Cu4 La1 Pd8 (space group C2/m), Pd_Cu⁰, 26-atom cell by GGA-PBEsol -> density of states within about 0.4 eV of the Fermi level 0.877 states/eV per atom
Al4 Cu4 In3 Sc4 Sn1 (space group Immm) by r2SCAN meta-GGA -> density of states within about 0.4 eV of the Fermi level 0.463 states/eV per atom, energy of mixing from ScCuAlSn and ScCuAlIn in the Pmmm structure -3.143 meV/atom